When the ScCoSi (010) surface (Pnma, no. 62) (4.0-Å-thick slab) is calculated with r²SCAN, the work function is 3.42 eV.
When the HfNiSi2 (100) surface (Pmn2_1, no. 31) (7.7-Å-thick slab) is calculated with GGA-PBEsol, the work function is 4.23 eV.
When the HfWO4 (010) surface (Cmmm, no. 65) (14.0-Å-thick slab) is calculated with GGA-PBE, the work function is 3.56 eV.
We ran revPBE on a (001) film of Ba2IrO4 (about 13 Å thick (on the ordered crystal's own axes), with Sr for the outermost Ba) and found that its work function is 1.99 eV.
We ran GGA-PBEsol on a (110)-cut slab of IrAl (~11 Å thick, outermost Al replaced by W) and found that its work function is 5.00 eV.
When the PdNiGe2 (100) surface (Pmn2_1, no. 31) (3.5-Å-thick slab) is calculated with LDA, the work function is 4.96 eV.
We ran GGA-PBE on the (100) surface of CoNi2Si6 (Immm) (3.8 Å film) and found that its work function is 4.63 eV.
We ran GGA-PBEsol on the (001) surface of Mn2Fe3 (C2/m) (13.3 Å film) and found that its work function is 4.09 eV.